Calculated properties

Crystal & Space group & System & Functional & Computed band gap [eV] & experiment \\
\hline
Sc2Se2Te & R3m & - & M08-HX & 3.20 & - \\
orthorhombic K$_{2}$TlPO$_{4}$ & Imm2, #44 & -1.5% biaxial strain in the (001) plane & DD-RSH-CAM & 6.62 & - \\
B4 MgSe & - & - & rVV10 & 2.49 & MgSe (zinc blende, F-43m): band gap 4.05 eV (300 K) \\
tetragonal Ti$_{2}$RuNi$_{2}$Si$_{5}$ & I4mm, #107 & I4mm order with 56% unlike pairs & HSEsol & 0.00 & - \\
monoclinic ordered In$_{0.4}$Ga$_{0.6}$P & Cm, #8 & +2.4% uniaxial strain along [010], other dimensions held & vdW-DF-cx & 1.02 & In0.4Ga0.6P (alloy, F-43m): optical gap 1.85 eV (continuous film 3-3.5 nm thick on GaP(111), ion-implanted and annealed, light absorption edge extrapolation) \\
rhombohedral Co$_{2}$Ni$_{2}$Cu & R3m, #160 & - & PBEsol & 0.00 & - \\
monoclinic C$_{14}$H$_{14}$Cl$_{2}$N$_{2}$O$_{4}$Pt & C2/c, #15 & at 6 GPa & HSE06+D3 & 3.33 & - \\
tetragonal YPd$_{2}$Sn$_{2}$ & I4/mmm, #139 & - & HSE12 & 0.00 & - \\
hexagonal AuRhSe$_{2}$ & P6$_{3}$/mmc, #194 & - & LAK & 0.56 & - \\
trigonal In$_{3}$AlP$_{3}$As & P3m1, #156 & - & DD-r2SCANH & 1.51 & - \\
purple plague (AuAl2) & Fm-3m & +2% uniaxial strain along [110], other dimensions held & r2SCAN & 0.00 & unstrained AuAl2 (Fm-3m): band gap 0 eV (a metal, no gap) \\
AuCuSb & F-43m & - & HSE06 & 0.00 & - \\